According to r2SCAN, ScNi2Cu4 (I4/mmm) has an a-axis length of 6.101 Å and a unit-cell parameter c of 4.719 Å.
At the HISS level, the (010) surface of strontium trisulfide (Aea2, #41) (4.0 Å film) shows a calculated bandgap of 3.08 eV.
At the HSE06 level, the (11-20) surface of Zr4InGeN2 (P-6m2) (4.9 Å film) shows a work function of 3.27 eV.
According to PBEsol, intermetallic Sc$_3$Au$_2$Cu (P4/mmm, #123) has a formation energy from the elements of -0.64 eV per atom.
According to LDA, a $\mathrm{Au_{Hg}}$ center in ordered Cd$_{0.5}$Hg$_{0.5}$S (R$\bar{3}$m, #166) (1 in 7) (remark: doubtful) has a total spin moment per cell of 0.000 μB and a largest local magnetic moment (spin contribution) of 0.000 μB.
At the PBEsol level, a $\mathrm{Ti_{Ir}}$ center (site 1 of 2) in intermetallic TaIr (Pmma, #51) (1 in 12) shows a DOS near E$_F$ (about ±0.4 eV) of 0.792 states/eV per atom.
According to r2SCAN, the (11$\bar{2}$0) surface of LaAgSeTe (R$\bar{3}$m, #166) (7.1 Å film) has a γ$_{surf}$ of 0.46 J/m^2.
At the rVV10 level, intermetallic InSn (I4$_1$/amd, #141) shows an average Fermi velocity of 11.70 10⁵ m/s.
According to HISS, a $\mathrm{Co_{Pt}}$ center in tetragonal diplatinum silicide (1 in 16) (remark: doubtful: the cell's symmetry or starting geometry may have kept it from a lower structure) has a DOS near E$_F$ (about ±0.4 eV) of 0.312 states/eV per atom.
According to r2SCAN, a $\mathrm{N_{O}}$ center in Mg$_2$HfO$_4$ (magnesium hafnium oxide) (Fd$\bar{3}$m, #227) (3.12% N) has a total spin moment per cell of 0.999 μB and a largest local magnetic moment (spin contribution) of 0.537 μB.
According to vdW-DF2, Bi$_2$S$_2$Te (Cm, #8) has a calculated bandgap of 0.87 eV.
According to r²SCAN+rVV10, a $\mathrm{Al_{Mg}}$ center in MgZn$_2$S$_2$Se (Imm2, #44) (1 in 9) has a calculated widest band gap in the vicinity of the Fermi level of 2.582 eV and a calculated energy of the lowest unoccupied state relative to the highest occupied state of 0.000 eV.